Calculations on the (10-10) surface of wurtzite GaN (space group P63mc) (5.6 Å film) with DFT (PBE) yield a computed E<sub>g</sub> (direct) of 1.931 eV. When bulk GaN (2H, P63mc) is measured, the band gap is 3.39 eV (300 K).
Calculations on CdSeTe<sub>2</sub>Zn<sub>2</sub>(11-20) (space group P3m1) (8.5 Å thin film) with DFT (PBEsol) yield a computed E<sub>g</sub> (direct) of 1.600 eV.
With DFT-LDA, we obtain for the (11-20) surface of ordered In0.5Ga0.25Al0.25N (space group P3m1, No. 156) (slab thickness = 6.7 Å) a computed E<sub>g</sub> (direct) of 0.953 eV.
Calculations on the (11-20) surface of SnSi2 (space group P-3m1) (4.1 Å film, hydrogen-capped) with r2SCAN meta-GGA yield a computed E<sub>g</sub> (direct) of 2.225 eV.
With PBEsol+D3, we obtain for AlSb(1 1 0) (space group F-43m) (13.1 Å thin film) a computed E<sub>g</sub> (direct) of 1.137 eV. As measured, bulk AlSb (zincblende, F-43m) has a smallest direct gap of 2.3 eV (0 K, at zone centre).
With PBE0@PBE, we obtain for a nanosheet of Janus SSeSn (1L nanosheet) a computed E<sub>g</sub> (direct) of 2.833 eV.
With DFT (PBE), we obtain for the (0001) surface of Sc2O3 (space group R-3c) (7.1 Å film) a computed E<sub>g</sub> (direct) of 4.984 eV. In experiments on bulk Sc2O3 (cubic, Ia-3), the band gap is 6.0 eV.
With DFT (PBEsol), we obtain for F<sub>3</sub>Y(10-10) (space group P-3m1) (10.2 Å thin film) a computed E<sub>g</sub> (direct) of 7.037 eV.
With HSE03, we obtain for a sheet of GeSb2S2Te2 (space group R3m) (2 layers) (remark: doubtful) a computed E<sub>g</sub> (direct) of 0.692 eV.
Calculations on a nanosheet of Bi<sub>5</sub>SbTe<sub>9</sub> (space group Cm) (2L) with PBE0@PBE yield a computed E<sub>g</sub> (direct) of 1.436 eV.
With PW91, we obtain for the (10-10) surface of 4H-SiC (space group P63mc) (8.0 Å film, hydrogen-capped) a computed E<sub>g</sub> (direct) of 2.780 eV. Measurements on bulk SiC (3C, F-43m) find a smallest direct gap of 6.0 eV (298 K).
Calculations on F<sub>6</sub>Rb<sub>2</sub>Sn (space group P-3m1) with PBE0@PBE yield a computed E<sub>g</sub> (direct) of 8.282 eV.